Simulation summary

amorphous In-Ga-O with In:Ga = 1:2, O atom (of a hydroxyl; neighbours Ga at 1.89 Å (which has 5 O), In at 2.22 Å (6 O); H at 0.995 Å; 0.99 Å from the defect) at interstitial H (charge +1; as a hydroxyl; nearest metals Ga at 2.4 Å, Ga at 2.5 Å, In at 2.6 Å, In at 2.9 Å and In at 3.1 Å), 1 eV broadening, energy scale calibrated to ZnO's measured peak; r²SCAN with half a core hole (remark: such values missed their lab check; a learned potential made the glass); photon energy at which the O K-edge absorption cross section first reaches 0.25 Mb: 533.30 eV; absorption-weighted mean photon energy ⟨E⟩ at the O K edge from 528 to 548 eV: 540.45 eV; E_peak of the O K-edge absorption (single peak): 541.1 eV